Calculated properties

Calculations on the dissociation of HfCl3(NiPr2) into HfCl2(NiPr2) and Cl in the gas phase with B2GP-PLYP-D3(BJ)//ωB97X-D3(BJ) (remark: not checked against measurements) yield a bond dissociation energy at 0 K of 5.45 eV. Calculations on the Al/Ir-terminated (110) face of IrAl with one titanium atom substituted at a top-layer aluminum site with r²SCAN+rVV10 on rescaled rev-vdW-DF2 geometries (remark: the same calculation in rev-vdW-DF2 missed its lab check on pure metals) yield an E_sub (Ti replacing Al, solid Ti and Al as references) of -0.01 eV and an E_seg (vs. equivalent site 4.4 Å deep, negative when this site is preferred) of 0.00 eV.